DFT results

monoclinic In₆N₂P₃Sb in Pm | optB88-vdW | average DOS within approximately ±0.4 eV of the Fermi level 0.106 states/eV per atom
monoclinic Cu₂Ga₉Sc₃ in C2/m | DFT (PBEsol) | average DOS within approximately ±0.4 eV of the Fermi level 0.342 states/eV per atom
monoclinic Cl₄F₂PdRb₂ in C2/m, Co on the Pd site, 1-in-4 replacement | r²SCAN+rVV10 | total magnetic moment per cell 3 μB | maximum atom-resolved spin moment 2.550 μB
Ba3NiSb2O9 in P-3m1, Sn substituting for Sb, 1 in 4 | r2SCAN meta-GGA | unit-cell parameter a 5.746 Å | c-axis lattice parameter 7.080 Å | average distance from the impurity site to the 6 nearest atoms 2.069 Å | change in average atomic volume -0.530 %
rhombohedral BiSe₃Si in R-3, In on the Si site, 1-in-6 replacement | HSE06+D3(BJ) | theoretical widest band gap in the vicinity of the Fermi level 0.663 eV | theoretical energy gap between occupied and unoccupied states 0.000 eV
monoclinic In₂Ni₂Sr in C2/m | HSE06 hybrid DFT (remark: doubtful: it includes the strain energy of another functional's geometry) | formation energy from the elements -0.27 eV/atom
monoclinic As₄MoV(010) in Cm, 4.9 Å thick film | HSE06 hybrid DFT (remark: doubtful: it includes the strain energy of another functional's geometry) | surface energy 1.60 J m-2
tetragonal ordered CdS₀.₂Te₀.₈(100) in I-4m2, 9.0 Å thick film | r2SCAN meta-GGA | surface energy 0.28 J m-2
Pd9CuBi2 in P4/mmm, neutral Cu-on-Bi antisite, 24-atom cell | DFT (PBEsol) | average DOS within approximately ±0.4 eV of the Fermi level 0.862 states/eV per atom
orthorhombic HLa₂LiO₃(010) in Immm, 7.5 Å thick film | N12-SX | theoretical minimum direct band gap 3.790 eV
hexagonal As₂PdY₂(11-20) in P6₃mc, 4.2 Å thick film | HISS | theoretical E_g 1.53 eV
orthorhombic ordered CoTeCl₀.₅Br₀.₅ in Pmm2, freestanding sheet, 1L nanosheet | r2SCAN meta-GGA (remark: doubtful: it includes the strain energy of another functional's geometry) | formation energy from the elements -0.37 eV/atom
Pt2NiGa in P4/mmm, neutral Pt vacancy, 32-atom cell | DFT-LDA | average DOS within approximately ±0.4 eV of the Fermi level 0.903 states/eV per atom
trigonal Br₆CdSbTl(11-20) in P312, 7.1 Å thick film | HISS (remark: doubtful: it includes the strain energy of another functional's geometry) | surface energy 0.04 J m-2
monoclinic Au₂YZn₅ in C2/m | r2SCAN meta-GGA | average DOS within approximately ±0.4 eV of the Fermi level 0.316 states/eV per atom
monoclinic AgCdInMgS₄ in Cm | rVV10 (remark: doubtful: it includes the strain energy of another functional's geometry) | energy of mixing ΔE_mix (reference states: Mg₂AgInS₄ and Cd₂AgInS₄, both in space group Cm) -0.422 meV per atom